Task: estimate the r2SCAN+rVV10 result for polar orthorhombic Hf0.75Zr0.25O2 (space group Pca2₁) (unstressed, one Hf24Zr8O64 SQS, uniform polarization inversion, polar → tetragonal → reversed polar).
Answer: mean travel of the anions relative to the cations 0.573 Å and effective charge of an anion over its travel -1.95 e

Task: estimate the r2SCAN+rVV10 result for polar orthorhombic HfO2 whose cation sites are 12.5% La and 6.25% Ce, with 3.12% of the O sites vacant to compensate (zero stress, single Hf26La4Ce2O62 SQS cell, homogeneous polarization switching with polar and spacer layers interchanged) (remark: the polar phase is strongly distorted).
Answer: mean travel of the anions relative to the cations 0.345 Å and effective charge of an anion over its travel -1.98 e